{"formula": "ordered Cd₀.₈₇₅Mg₀.₁₂₅S₀.₇₅Se₀.₂₅", "sg": "P3m1, #156", "xc": "HSE06", "calculated minimum vertical band gap [eV]": 1.878}
{"formula": "CaMgMo2N6", "sg": "P1", "case": "+2% biaxial strain in the (010) plane", "xc": "HSE06@PBE", "calculated minimum vertical band gap [eV]": 1.181}
{"formula": "PNO₂F₆", "sg": "C2/m, #12", "xc": "B1WC", "calculated minimum vertical band gap [eV]": 5.432}
{"formula": "Cu₂MgF₁₂", "sg": "P4̄m2, #115", "case": "at 0.5 GPa", "xc": "r2SCAN+D3(BJ)", "calculated minimum vertical band gap [eV]": 0.472}